Calculated properties

DFT (r2SCAN) gives ZnBeS2 (P-4m2) (+3% uniaxial strain along [001]) a κl,avg (300 K) of 25.15 W/m·K, a κL perpendicular to c at 300 K of 28.42 W/m·K, a c-axis phonon thermal conductivity κph at T = 300 K of 18.61 W/m·K and a Tr(κL)/3 at 300 K with zero isotopic mass variance of 27.36 W/m·K.
PET-MAD-S 1.6 (machine-learned potential) gives MgSrSe2 (R3m) a formation enthalpy of -1.83 eV/atom.
r2SCAN+SOC gives ZnSn2PbS4 (Cm) an average electron effective mass of 0.46 m0.
hybrid DFT (HSE06) gives HgCsF (P4/nmm) (remark: doubtful: it relaxed to a cell whose proportions differ from the given one's by over 8%) a formation enthalpy of -1.75 eV/atom.
DFT (r2SCAN) gives SnHf2N (R-3m) an electronic DOS in a window of about ±0.2 eV centered on the Fermi energy of 0.494 states/eV per atom and an average Fermi velocity of 5.956 10⁵ m/s.
DFT (PBEsol) gives ordered W0.25Mo0.75 (Immm) (on the lattice of TiMo3) (remark: without LO-TO splitting) a highest optical phonon frequency at Γ of 274 cm⁻¹.
HSEsol gives ordered InP0.8As0.2 (Imm2) a calculated band gap of 1.04 eV.
N12-SX predicts that B2Al2PAs3 (Cm) has a calculated minimum direct energy gap of 1.440 eV.
DFT (PBEsol) predicts that beta-barium hexafluorozirconate (+1.5% biaxial strain in the (001) plane) has a lowest zone-center optical phonon frequency (negative if imaginary) of 32.07 cm⁻¹.
HSE06+D3(BJ) gives TiNBr (R-3m) a lowest zone-center optical phonon frequency (negative if imaginary) of 89.42 cm⁻¹.
HISS predicts that Li3NaB2F10 (C2/m) (-0.5% biaxial strain in the (001) plane) has a calculated band gap of 10.90 eV.
hybrid DFT (HSE06) predicts that C40 chromium disilicide (-0.5% biaxial strain in the (0001) plane) has a calculated minimum direct energy gap of 1.661 eV. As measured, unstrained CrSi2 (P6222) has a smallest direct gap of 0.67 eV (optical absorption).
MACE-MPA-0 (machine-learned potential) gives IrAlLi2O4 (P2/m) (+2% biaxial strain in the (100) plane) a total energy per atom referenced to zero strain of 8.022 meV/atom and an average in-plane stress (tensile positive) of 6.840 GPa.
DFT (PBEsol) predicts that VMo2Ti (F-43m) has a K0 of 212 GPa.
DFT (r2SCAN) predicts that ordered Sn0.25Ge0.75 (R3m) (+1.5% biaxial strain in the (0001) plane) has an atomic volume of 26.5 A^3/atom.
optB88-vdW gives Al5PtRu4 (P4/mmm) a calculated band gap of 0.00 eV.
DFT (LDA) gives Zn6S2Te3Se (Cm) a calculated minimum direct energy gap of 0.325 eV.
DFT (LDA) predicts that TiSnS3Se (Pm) (at 8 GPa) has an electronic DOS in a window of about ±0.2 eV centered on the Fermi energy of 0.260 states/eV per atom.
vdW-DF3-opt1 predicts that SrBaGe4As4 (P2/m) has a formation enthalpy of -0.45 eV/atom.
r2SCAN+SOC gives IrTi2N (R-3m) an electronic DOS in a window of about ±0.2 eV centered on the Fermi energy of 0.680 states/eV per atom and an average Fermi velocity of 3.855 10⁵ m/s.
hybrid DFT (HSE06) predicts that TiHfGe2C4 (P3m1) has a lowest zone-center optical phonon frequency (negative if imaginary) of 53.56 cm⁻¹.
PET-OMAD-S (machine-learned potential) gives Ag2MgGeS4 (I-42m) a second-order elastic constant C44 of 24.85 GPa, a Poisson's ratio (Voigt–Reuss–Hill average) of 0.373, an isotropic aggregate VP of 4.534 km s⁻¹, a transverse elastic wave velocity in the polycrystal of 2.038 km s⁻¹ and a Debye temperature from elastic wave velocities of 245.1 K.
CHGNet 0.3.0 (machine-learned potential) gives ordered LaAl0.25Ga0.75 (Cm) (+2% biaxial strain in the (001) plane, other dimensions held) (remark: doubtful: it relaxed to a cell whose proportions differ from the given one's by over 8%) a total energy per atom referenced to zero strain of 5.770 meV/atom and an average in-plane stress (tensile positive) of 1.638 GPa.
hybrid DFT (HSE06) predicts that SnZrScC (P-3m1) has a lowest zone-center optical phonon frequency (negative if imaginary) of 65.11 cm⁻¹.
HISS gives Ga2AsSb (P3m1) (-1.2% uniaxial strain along [11-20]) an atomic volume of 25.1 A^3/atom.
DFT (r2SCAN) predicts that fluorite ceria (+1.5% biaxial strain in the (111) plane) has a lattice constant a of 5.459 Å, a D_calc of 7.030 g cm⁻³, an average nearest-neighbor distance ⟨dNN⟩ of 2.318 Å, a distance from cerium to the closest atom in its first coordination shell of 2.318 Å, a longest Ce bond length in the first coordination shell of 2.379 Å and an out-of-plane strain normal to (111) of -1.687 %. In the lab, unstrained CeO2 (Fm-3m) shows a density of 7.13 g/cm³ (298 K). In the lab, unstrained CeO2 (fluorite, Fm-3m) shows a = 5.41 Å (X-ray diffraction).
PET-MAD-S 1.6 (machine-learned potential) predicts that CaKP (P4/nmm) has a second-order elastic constant C44 of 21.60 GPa, a Poisson's ratio (Voigt–Reuss–Hill average) of 0.234, an isotropic aggregate VP of 5.309 km s⁻¹, a transverse elastic wave velocity in the polycrystal of 3.128 km s⁻¹ and a Debye temperature from elastic wave velocities of 344.2 K.
r2SCAN+D3(BJ) gives ordered CuBr0.5I0.5 (P4_2cm) a formation enthalpy of -0.29 eV/atom.
MACE-MPA-0 (machine-learned potential) gives Pt5Cr (P4/mmm) a G_VRH of 70.18 GPa, a polycrystalline Young's modulus (Hill) of 191.3 GPa, a second-order elastic constant C11 of 352.0 GPa, a second-order elastic constant C12 of 142.4 GPa, a second-order elastic constant C13 of 197.4 GPa and a second-order elastic constant C33 of 318.1 GPa.
DFT (PBEsol) predicts that ZnCs4Sb2 (R-3m) has a Debye temperature from elastic wave velocities of 98.37 K.
hybrid DFT (HSE06) gives Hf2BiNaO6 (Imm2) a formation enthalpy of -2.68 eV/atom.
DFT (LDA) gives Ta2GeP (Pc) (remark: doubtful: it includes the strain energy of another functional's geometry) an excess enthalpy over a mechanical mixture of I41md TaGe and I41md TaP of 15.52 meV/atom.